Computed values

We ran B2GP-PLYP-D3(BJ)//ωB97X-D3(BJ) on the gas-phase dissociation Ni(CO)2(NCMe) → Ni(CO)2 + MeCN (NCMe: acetonitrile) (remark: not checked against measurements) and found that its energy required to break the bond at T = 0 K is 1.14 eV.
We ran PBE0-D3(BJ)//ωB97X-D3(BJ) on the gas-phase dissociation Fe(chd)(CO)3 → Fe(CO)3 + chd (chd: 1,3-cyclohexadiene) (remark: not checked against measurements; the double hybrid and the other functionals disagree) and found that its energy required to break the bond at T = 0 K is 2.33 eV.
We ran ωB97M-V//ωB97X-D3(BJ) on the gas-phase dissociation MgCpPh → MgPh + Cp (remark: not checked against measurements) and found that its energy required to break the bond at T = 0 K is 3.65 eV.
We ran PBE0-D3(BJ)//ωB97X-D3(BJ) on gas-phase SnF[N(Si(CH3)3)2] → SnF + N(Si(CH3)3)2 (hmds: bis(trimethylsilyl)amido) (remark: not checked against measurements) and found that its energy required to break the bond at T = 0 K is 3.48 eV.
When the gas-phase dissociation GaMe3(thf) → GaMe3 + THF (thf: tetrahydrofuran) is calculated with B2GP-PLYP-D3(BJ)//ωB97X-D3(BJ) (remark: not checked against measurements), the energy required to break the bond at T = 0 K is 0.68 eV.